DFT results

We ran DFT-r2SCAN on a bismuth substitutional on sulfur (next to 4 Cd) in ordered Cd₀.₅Hg₀.₅S (P3m1) (on 1 of 16 sublattice sites) (remark: doubtful: the moment doesn't fit the electron count, so bands are partly filled on this k-mesh) and found that its net spin moment of the cell is 0.685 μB and its largest spin moment on one atom is 0.221 μB.